According to rev-vdW-DF2, a single Sb adatom on θ-TaN(0001) where NH fills every position of the next N (remark: an idealized termination) has a nearest-neighbor N distance at the saddle point of the minimum-barrier hop of 2.09 Å, a height above the topmost atom of the clean surface at the saddle point of the lowest-barrier hop of 0.62 Å, a Bader charge in the transition state (TS) of the easiest hop of 1.09 e and a size of the adatom's Hirshfeld spin moment at the activated state of the easiest hop of 0.34 μB.